Simulation summary

HSE06 hybrid DFT run on Al₂In₄P₅As (Cm) finished: lattice constant a = 17.85 Å, lattice constant b = 4.095 Å, lattice constant c = 8.182 Å
r2SCAN meta-GGA run on ordered In₀.₅Al₀.₅P₀.₅As₀.₅ (Pmn2₁), substitutional Sn on the In site, 25% Sn finished: lattice constant a = 4.090 Å, lattice constant b = 8.267 Å, lattice constant c = 5.794 Å, mean distance from the doped site to its 4 nearest neighbours = 2.643 Å, change in volume per atom = 1.251 %
HSE06 hybrid DFT run on Cs₂Sr₂AsBi (P4mm) finished: lattice constant a = 5.629 Å, lattice constant c = 8.726 Å
HSE06 hybrid DFT run on Ag2CdGeS2Se2 (Fmm2) finished: lattice constant a = 8.044 Å, lattice constant b = 8.252 Å, lattice constant c = 12.00 Å, density = 5.194 g/cm³, mean distance to the nearest neighbour = 2.394 Å, mean distance from Ag to its 4 nearest neighbours = 2.607 Å
HSE06 hybrid DFT run on CuYO₃ (Pbcm), substitutional Hg on the Cu site, 1 in 8 finished: lattice constant a = 3.752 Å, lattice constant b = 12.32 Å, lattice constant c = 5.308 Å, mean distance from the doped site to its 4 nearest neighbours = 2.078 Å, change in volume per atom = 1.968 %
HSE06 hybrid DFT run on Sc₂LuYO₆ (R3) finished: lattice constant a = 5.520 Å, lattice constant c = 14.41 Å
r2SCAN meta-GGA run on K2NiF4-type dicalcium silicate (I4/mmm), substitutional W on the Si site, 1 in 5 finished: lattice constant a = 3.647 Å, lattice constant c = 11.70 Å, mean distance from the doped site to its 6 nearest neighbours = 1.980 Å, change in volume per atom = 5.083 %
r2SCAN meta-GGA run on GaTi₄N₂ (Cmcm), substitutional Ge on the Ga site, 1 in 6 finished: lattice constant a = 3.121 Å, lattice constant b = 10.32 Å, lattice constant c = 10.73 Å, mean distance from the doped site to its 6 nearest neighbours = 2.581 Å, change in volume per atom = -0.057 %
r2SCAN meta-GGA run on Ta5Nb2C7 (R-3m), B substituting for C (site 2 of 4), 4.76% B finished: lattice constant a = 3.164 Å, lattice constant c = 54.23 Å, mean distance from the doped site to its 6 nearest neighbours = 2.246 Å, change in volume per atom = 0.389 %
r2SCAN meta-GGA run on Sc3InGaN5 (R3m) finished: lattice constant a = 3.175 Å, lattice constant c = 38.57 Å
r2SCAN meta-GGA run on delta′-Ti2N (I41/amd), Nb substituting for Ti, 2.78% Nb finished: lattice constant a = 4.135 Å, lattice constant c = 8.849 Å, mean distance from the doped site to its 3 nearest neighbours = 2.141 Å, change in volume per atom = 0.267 %
r2SCAN meta-GGA run on ordered InP₀.₄As₀.₆ (Cm) finished: lattice constant a = 14.13 Å, lattice constant b = 4.263 Å, lattice constant c = 10.44 Å